First-principles data

| Crystal | Symmetry | Case | Functional | Result |
|---|---|---|---|---|
| KUF6 | R-3, rhombohedral | - | HSE06 | maximum local spin moment 0.858 μB |
| Zr3S5Te | - | sheet | WC | EA 5.14 eV |
| Cu4Si | I4/m, tetragonal | - | PET-OMAD-S (machine-learned potential) | second-order elastic constant C44 68.45 GPa; Poisson's ratio νH in the Hill approximation 0.361; longitudinal sound velocity vl (polycrystalline) 5.043 km/s; transverse sound velocity vt of the polycrystalline aggregate 2.349 km/s; ΘD (elastic) 349.2 K |
| Ca3Ga2Ge2 | Immm, orthorhombic | (0 1 0) surface, 11.1 Å film | LDA | electronic DOS in a window of about ±0.2 eV centered on the Fermi energy 0.440 states/eV per atom |
| Mo3MnGa2C2 | P3m1, trigonal | neutral Mo vacancy (site 1 of 3), 32-atom cell | PBEsol | electronic DOS in a window of about ±0.4 eV centered on the Fermi energy 0.500 states/eV per atom; spin polarisation near the Fermi level -10.05 %; M_tot per cell 8.129 μB; maximum local spin moment 1.925 μB |
| Y3Mn2Ge7 | P2/m, monoclinic | - | HSE06 | electronic DOS in a window of about ±0.4 eV centered on the Fermi energy 0.431 states/eV per atom |
| MgBe2Te3 | Cc, monoclinic | (0 1 0) surface, 18.9 Å film | HSE06 | calculated min. direct gap 2.884 eV |
| W2S3Se | P2_1/m, monoclinic | sheet, 2 layers | PET-MAD-S 1.6+D3(BJ) (machine-learned potential) | cleaving energy 0.46 J/m^2 |